copper indium oxide [P3m1], ε_biax = -2.25% in the (0001) plane by DFT-PBEsol => average DOS within approximately ±0.2 eV of the Fermi level 0.453 states/eV per atom, average band velocity magnitude at EF 1.873 10⁵ m/s
Cd5S3Se2 [I-4m2] by DFT-PBEsol => c13 51.20 GPa, c33 69.13 GPa, c44 24.24 GPa, Poisson's ratio νH in the Hill approximation 0.368, speed of sound (longitudinal, polycrystalline) 3.911 km s⁻¹, polycrystalline transverse sound velocity 1.787 km s⁻¹
ScPb2NbO6 [P4/mmm] by DFT-PBE (remark: doubtful: it includes the strain energy of another functional's geometry) => formation enthalpy -2.2 eV atom⁻¹
barium lanthanum zirconium oxide (BaLaZr2O6) [Fm-3m] by DFT-r2SCAN => volume 15 Å3/atom
B3N2P [Imm2], uniaxially strained by +1.6% along [100], zero transverse strain by mBJ => conduction-band effective mass 0.38 m_0
intermetallic PtPdNi4 [R-3m] by EAM (force field) => c11 249.8 GPa, c12 126.8 GPa, c13 17.94 GPa, c33 320.7 GPa, c44 -35.09 GPa
cobalt(II) iodide [R-3m], pressure: 3 GPa by rev-vdW-DF2 => average DOS within approximately ±0.2 eV of the Fermi level 0.656 states/eV per atom, average band velocity magnitude at EF 3.281 10⁵ m/s, DOS spin polarization near EF 94.59 %, largest on-site spin moment 0.900 Bohr magnetons
Hf2Zr2C3N [R3m] by DFT-PBEsol => volume 12 Å3/atom
GaAlNP [P3m1], +1% uniaxial strain along [0001] by DFT-PBEsol => avg. transverse strain εT -0.205 %
strontium silver bismuth phosphide (SrAg2BiP) [I4mm] by DFT-r2SCAN => volume 24 Å3/atom
tungsten niobium vanadium oxide (WNb2VO8) [Pm] by DFT (LDA) (remark: doubtful: it includes the strain energy of another functional's geometry) => formation enthalpy -2.8 eV atom⁻¹
lithium gallium carbide (LiGaC) [P63/mmc] by DFT-PBE => hole effective mass (harmonic mean over directions) 0.329 m_0, G_VRH 41.91 GPa, isotropic Young's modulus in the Voigt–Reuss–Hill (VRH) scheme 105.8 GPa, c11 255.3 GPa, c12 139.8 GPa
Mg3ZnO4 [Cmmm] by PET-OMAD-S (machine-learned potential) => G_VRH 107.2 GPa, isotropic Young's modulus in the Voigt–Reuss–Hill (VRH) scheme 266.1 GPa, energy relative to the P4/mmm phase 0.50 meV atom⁻¹, Poisson's ratio νH in the Hill approximation 0.241, speed of sound (longitudinal, polycrystalline) 8.415 km s⁻¹, polycrystalline transverse sound velocity 4.916 km s⁻¹
intermetallic MnPd3 [Pm-3m], with the lattice vectors of MnNi3 by WC => average DOS within approximately ±0.2 eV of the Fermi level 0.922 states/eV per atom, DOS spin polarization near EF 49.59 %, largest on-site spin moment 3.019 Bohr magnetons [experiment: unstrained MnPd3 (phase not stated): ordered moment = 4 μB (for Mn, neutron diffraction)]
lead chloride, 2D sheet, biaxial strain ε∥ = +4.5% by DFT-PBEsol (remark: without LO-TO splitting) => highest optical phonon frequency at Γ 163 1/cm
AlB3N4 [P-43m] by RPBE => calculated lowest direct bandgap 3.655 eV
2H-SiGe, +2% uniaxial strain parallel to [1-100] by HSE06@PBE => calculated energy band gap 0.7 eV [experiment: Si0.5Ge0.5 (alloy, amorphous): optical gap = 1.43 eV (film, hydrogenated a-Si,Ge:H, about 50 at.% Ge, magnetron sputtered, Tauc plot)]
intermetallic Ti3Co2Al2 [C2/m], ε_biax = -1.5% in the (001) plane by DFT-PBE => average DOS within approximately ±0.2 eV of the Fermi level 0.855 states/eV per atom
PbSiCSn [Cm], pressure: 1 GPa by DFT-PBEsol => average DOS within approximately ±0.4 eV of the Fermi level 0.331 states/eV per atom
cadmium chloride [Pnnm] by PET-MAD-S 1.6 (machine-learned potential) => formation enthalpy -1.4 eV atom⁻¹ [experiment: CdCl2 (R-3m): formation enthalpy = -389 kJ/mol (298 K)]
hafnium zirconium nitride (Hf2ZrN2) [R-3m], ε_biax = -1.2% in the (10-10) plane by PET-OMAD-S (machine-learned potential) => volume 14 Å3/atom
RbTaO3 [Amm2] by DFT-PBE => formation enthalpy -2.6 eV atom⁻¹
magnesium cadmium zinc oxide (Mg2CdZnO4) [P3m1], P3m1 site ordering, fraction of unlike pairs = 10% by DFT-PBE => D_calc 4.509 g cm⁻³, mean nearest-neighbour distance 2.014 Å, a-axis lattice constant 3.360 Å, length of lattice vector c 21.88 Å
Ga3B3N4P2 [P3m1] by rev-vdW-DF2 => volume 12 Å3/atom
vacancy-ordered double perovskite cesium hexachloroplumbate(IV), +1.5% uniaxial strain parallel to [111] by HSE06@PBE => calculated energy band gap 2.6 eV
Hf2RuSiO8 [P-4m2], pressure: 1.5 GPa by MACE-MPA-0 (machine-learned potential) => volume 10 Å3/atom
spinel CdCr2O4 [Fd-3m], spins ferromagnetic by DFT-r2SCAN => a-axis lattice constant 8.637 Å, D_calc 5.782 g cm⁻³, mean nearest-neighbour distance 2.030 Å [experiment: CdCr2O4 (Fd-3m): density = 5790 kg/m³, or 5.79 g/cm³; CdCr2O4 (spinel, Fd-3m): a = 8.567 Å]
YInAlGaO6 [R3], ε_biax = +0.5% in the (0001) plane by DFT-r2SCAN => a-axis lattice constant 5.300 Å, length of lattice vector c 13.22 Å, D_calc 6.139 g cm⁻³, mean nearest-neighbour distance 1.971 Å, distance from indium to the closest atom in its first coordination shell 2.141 Å, longest In–X distance (X = first-shell neighbor) 2.287 Å
barium indium vanadium oxide (Ba2InVO6) [P4/mmm] by DFT-r2SCAN => formation enthalpy -2.6 eV atom⁻¹
GeSi4C5 [I-4], -3% uniaxial strain parallel to [110] by DFT-PBE => hole effective mass (harmonic mean over directions) 0.487 m_0
gold copper iodide (AuCu2I3) [P3m1] by DFT-PBEsol => hole effective mass (harmonic mean over directions) 0.310 m_0
intermetallic LuPtBi [F-43m], with the lattice vectors of LaPtBi by DFT-r2SCAN => average DOS within approximately ±0.2 eV of the Fermi level 0.116 states/eV per atom